When a neutral Y vacancy in YGaF6 in Fm-3m (32-atom cell, from the pure elements) is calculated with SevenNet-l3i5 (machine-learned potential), the defect formation energy is 19.2 eV.

We ran DFT-PBEsol on a neutral Pt-on-Al antisite in RuPtAl2 in P4/mmm (32-atom cell, from the pure elements) and found that its defect formation energy is 2.4 eV.

When a neutral Ge interstitial in La2ScGe2 in P4/mbm (30-atom cell, from the pure elements) is calculated with DFT (LDA) (remark: doubtful: it includes the strain energy of another functional's geometry), the defect formation energy is -0.8 eV.

When a neutral thallium vacancy (V_Tl) in intermetallic CsLiTlBi in R3m (32-atom supercell, referenced to the pure elements) is calculated with PET-OMat-S+D3(BJ) (machine-learned potential), the defect formation energy is 0.6 eV.

When a neutral aluminum vacancy (V_Al) in Ruddlesden-Popper Al2Gd2SrO7 (48-atom supercell, referenced to the pure elements) is calculated with DFT-PBEsol, the defect formation energy is 12.0 eV.

When neutral antisite aluminum on the copper sublattice (Al_Cu) in intermetallic Ni3CuAl4 in Im-3m (32-atom supercell, referenced to the pure elements) is calculated with DFT (LDA) (remark: doubtful: it includes the strain energy of another functional's geometry), the defect formation energy is 0.9 eV.

When neutral antisite yttrium on the platinum sublattice (Y_Pt) (next to 3 Ga, 1 Pd, 3 Pt and 4 Y) in intermetallic Y2Pt3PdGa2 in P3m1 (32-atom supercell, referenced to the pure elements) is calculated with PET-MAD-S 1.6 (machine-learned potential), the defect formation energy is 2.5 eV.

When a neutral cesium vacancy (V_Cs) in CsCuZrSe3 (cesium copper zirconium selenide) in Cmcm (36-atom supercell, referenced to the pure elements) is calculated with DFT-PBEsol, the defect formation energy is 2.4 eV.

We ran SG4 on a neutral Cu-on-Ti antisite (14-fold site) in Ti2Ni2Cu2InAl in P-4m2 (32-atom cell, from the pure elements) (remark: doubtful: it includes the strain energy of another functional's geometry) and found that its defect formation energy is 1.4 eV.

We ran DFT-PBEsol on neutral antisite hafnium on the indium sublattice (Hf_In) in Sc2HfInC (scandium hafnium indium carbide) in P4/mmm (30-atom supercell, referenced to the pure elements) and found that its defect formation energy is 3.3 eV.

When a neutral Se vacancy (site 1 of 2) in Sn5GeSe6 in C2/m (36-atom cell, from the pure elements) is calculated with GAM (remark: doubtful: it includes the strain energy of another functional's geometry), the defect formation energy is 1.3 eV.

We ran DFT-HSE06 on a neutral interstitial boron atom (B_i) in Hf5TiN6 (hafnium titanium nitride) in R32 (48-atom supercell, referenced to the pure elements) (remark: doubtful: it includes the strain energy of another functional's geometry) and found that its defect formation energy is 4.3 eV.